DFT results

Compound	Space group	Functional	Remark	Result	observed
Sb	Pm-3m	GGA-PBE	doubtful	crystallographic density Dx 6.715 g/cm³; average nearest-neighbor distance 3.111 Å; average nearest-neighbor distance at the 6-coordinate Sb site 3.111 Å	Sb (α, R-3m): density = 6.68 g/cm³
Sc2TaNbO8 (scandium tantalum niobium oxide)	Immm, no. 71	r²SCAN	-	crystallographic density Dx 5.702 g/cm³; average nearest-neighbor distance 1.996 Å; a 6.257 Å; length of lattice vector b 6.670 Å; c lattice constant 6.862 Å; average nearest-neighbor distance at the 6-coordinate Sc site 2.108 Å	-
SnSiO4	I41md, no. 109	LDA	-	crystallographic density Dx 5.945 g/cm³; average nearest-neighbor distance 1.803 Å; a 6.322 Å; c lattice constant 5.893 Å; average nearest-neighbor distance at the 6-coordinate Sn site 2.020 Å	-
intermetallic TiTaRu4	F-43m, no. 216	GGA-PBE	-	crystallographic density Dx 11.31 g/cm³; average nearest-neighbor distance 2.683 Å; a 7.190 Å; average nearest-neighbor distance at the 6-coordinate Ru site 2.542 Å	-
La2GaAlS6 (lanthanum gallium aluminum sulfide)	P4/mmm, no. 123	GGA-PBEsol	-	crystallographic density Dx 4.677 g/cm³; average nearest-neighbor distance 2.508 Å; a 4.646 Å; c lattice constant 9.322 Å; average nearest-neighbor distance at the 2-coordinate S site 2.326 Å	-
MoVSe4 (molybdenum vanadium selenide)	P-6m2, no. 187	rev-vdW-DF2	-	crystallographic density Dx 6.318 g/cm³; average nearest-neighbor distance 2.516 Å; a 3.311 Å; c lattice constant 12.81 Å; average nearest-neighbor distance at the 3-coordinate Se site 2.516 Å	-
SiSn	P63mc, no. 186	GGA-PBE	-	crystallographic density Dx 4.380 g/cm³; average nearest-neighbor distance 2.621 Å; a 4.274 Å; c lattice constant 7.035 Å; shortest interatomic distance involving Sn 2.621 Å	-
CdHgSe2 (cadmium mercury selenide)	R3m, no. 160	GGA-PBEsol	-	crystallographic density Dx 6.840 g/cm³; average nearest-neighbor distance 2.644 Å; a 4.329 Å; c lattice constant 21.14 Å; shortest interatomic distance involving Hg 2.654 Å	-
Ti3Mo3Si4 (titanium molybdenum silicide)	Amm2, no. 38	GGA-PBEsol	-	crystallographic density Dx 6.313 g/cm³; average nearest-neighbor distance 2.486 Å; a 3.298 Å; length of lattice vector b 9.265 Å; c lattice constant 9.363 Å; average nearest-neighbor distance at the 9-coordinate Si site 2.544 Å	-
rock-salt ScSb	Fm-3m	GGA-PBE	-	crystallographic density Dx 5.452 g/cm³; average nearest-neighbor distance 2.939 Å; a 5.878 Å; average nearest-neighbor distance at the 6-coordinate Sb site 2.939 Å	a = 5.86 Å (rock-salt)
HGaO2	P213	GGA-PBE	-	crystallographic density Dx 5.450 g/cm³; average nearest-neighbor distance 1.383 Å; a 5.003 Å; shortest interatomic distance involving Ga 2.013 Å	HGaO2 (orthorhombic, Pnma): density = 5.2 g/cm³
Li5PO	F-43m, no. 216	GGA-PBEsol	-	crystallographic density Dx 1.351 g/cm³; average nearest-neighbor distance 2.054 Å; a 7.377 Å; average nearest-neighbor distance at the 16-coordinate P site 3.085 Å	-
fcc lanthanum	-	GGA-PBEsol	-	crystallographic density Dx 6.910 g/cm³; average nearest-neighbor distance 3.614 Å; a 5.111 Å; average nearest-neighbor distance at the 12-coordinate La site 3.614 Å	density = 6.18 g/cm³ (fcc), a = 5.3 Å (fcc, phase stable above 310 C)
Sb2Te3	Pnma	PBE+D3(BJ)	-	crystallographic density Dx 6.572 g/cm³; average nearest-neighbor distance 2.911 Å; a 12.49 Å; length of lattice vector b 4.218 Å; c lattice constant 12.02 Å; average Te-site bond length (first coordination sphere) 2.944 Å	Sb2Te3 (rhombohedral, R-3m): density = 6.5 g/cm³
Sc2BSi2	I4/mmm	GGA-PBE	-	crystallographic density Dx 2.843 g/cm³; average nearest-neighbor distance 2.211 Å; a 3.815 Å; c lattice constant 12.59 Å; average Si-site bond length (first coordination sphere) 1.911 Å	-
Mg3O2Te	P-3m1, no. 164	GGA-PBE	-	crystallographic density Dx 4.372 g/cm³; average nearest-neighbor distance 2.356 Å; a 3.344 Å; c lattice constant 9.118 Å; average nearest-neighbor distance at the 6-coordinate Te site 2.943 Å	-
NbSnMo2S8 (niobium tin molybdenum sulfide)	P-6m2, no. 187	rVV10	-	crystallographic density Dx 4.566 g/cm³; average nearest-neighbor distance 2.504 Å; a 3.366 Å; c lattice constant 24.46 Å; average nearest-neighbor distance at the 6-coordinate Sn site 2.564 Å	-
Ca3Zr2O7 (calcium zirconium oxide)	I4/mmm, no. 139	GGA-PBE	-	crystallographic density Dx 3.981 g/cm³; average nearest-neighbor distance 2.156 Å; a 4.134 Å; c lattice constant 20.24 Å; average Ca-site bond length (first coordination sphere) 2.810 Å	-
Ga2NP	P-6m2	PBE+D3(BJ)	-	crystallographic density Dx 3.919 g/cm³; average nearest-neighbor distance 2.091 Å; a 3.622 Å; average nearest-neighbor distance at the 3-coordinate Ga site 2.091 Å	-
Ba2MgCl6 (barium magnesium chloride)	P-3m1, no. 164	GGA-PBE	-	crystallographic density Dx 3.178 g/cm³; average nearest-neighbor distance 2.867 Å; a 5.173 Å; c lattice constant 11.54 Å; average Cl-site bond length (first coordination sphere) 3.326 Å	-
NiAuSi2 (nickel gold silicide)	Pmn21, no. 31	GGA-PBE	-	crystallographic density Dx 8.569 g/cm³; average nearest-neighbor distance 2.348 Å; a 3.542 Å; length of lattice vector b 5.874 Å; c lattice constant 5.808 Å; average nearest-neighbor distance at the 10-coordinate Ni site 2.701 Å	-
rock-salt LaTe	Fm-3m	GGA-PBEsol	-	crystallographic density Dx 6.797 g/cm³; average nearest-neighbor distance 3.193 Å; a 6.386 Å; average nearest-neighbor distance at the 6-coordinate La site 3.193 Å	density = 6.68 g/cm³ (cubic, theoretical density), a = 6.41 Å (rock-salt)
Al2B3N5	R3m, no. 160	GGA-PBEsol	-	crystallographic density Dx 3.386 g/cm³; average nearest-neighbor distance 1.622 Å; a 2.783 Å; c lattice constant 34.30 Å; average Al-site bond length (first coordination sphere) 1.793 Å	-
Cu3AsS3	R3c, no. 161	GGA-PBEsol	-	crystallographic density Dx 5.038 g/cm³; average nearest-neighbor distance 2.229 Å; a 10.19 Å; c lattice constant 7.951 Å; average nearest-neighbor distance at the 3-coordinate Cu site 2.231 Å	Cu3AsS3 (I-43m): density = 4.5 g/cm³ (approximate)
GaCrO3 (gallium chromium oxide)	R3c, no. 161	GGA-PBE	-	crystallographic density Dx 5.625 g/cm³; average nearest-neighbor distance 1.953 Å; a 5.053 Å; c lattice constant 13.60 Å; average nearest-neighbor distance at the 6-coordinate Ga site 2.036 Å	-
TiSi4C4Sn	P3m1, no. 156	GGA-PBE	-	crystallographic density Dx 4.061 g/cm³; average nearest-neighbor distance 1.987 Å; a 3.175 Å; c lattice constant 15.32 Å; average nearest-neighbor distance at the 4-coordinate Ti site 2.662 Å	-
intermetallic IrCu2Al	Cmmm, no. 65	GGA-PBE	-	crystallographic density Dx 10.76 g/cm³; average nearest-neighbor distance 2.555 Å; a 5.110 Å; length of lattice vector b 7.354 Å; c lattice constant 2.843 Å; average nearest-neighbor distance at the 12-coordinate Ir site 2.668 Å	-
intermetallic GaAlBi2	P3m1, no. 156	GGA-PBE	-	crystallographic density Dx 6.396 g/cm³; average nearest-neighbor distance 2.786 Å; a 4.548 Å; c lattice constant 7.460 Å; average nearest-neighbor distance at the 4-coordinate Bi site 2.789 Å	-
TiVCN	R3m	GGA-PBEsol	-	crystallographic density Dx 5.719 g/cm³; average nearest-neighbor distance 2.069 Å; a 2.944 Å; c lattice constant 14.49 Å; average nearest-neighbor distance at the 6-coordinate V site 2.068 Å	-
alpha-tantalum	-	GGA-PBE	-	crystallographic density Dx 16.43 g/cm³; average nearest-neighbor distance 2.875 Å; a 3.320 Å; average nearest-neighbor distance at the 8-coordinate Ta site 2.875 Å	density = 16.69 g/cm³ (298 K), a = 3.303 Å (body-centered cubic, 293 K)
HfSn3O8 (hafnium tin oxide)	I-42m, no. 121	GGA-PBEsol	-	crystallographic density Dx 8.111 g/cm³; average nearest-neighbor distance 2.024 Å; a 5.044 Å; c lattice constant 10.66 Å; average nearest-neighbor distance at the 4-coordinate Sn site 2.026 Å	-
GaBNP	R3m	PBE+D3(BJ)	-	crystallographic density Dx 4.435 g/cm³; average nearest-neighbor distance 1.769 Å; a 3.196 Å; c lattice constant 15.93 Å; average nearest-neighbor distance at the 3-coordinate Ga site 1.973 Å	-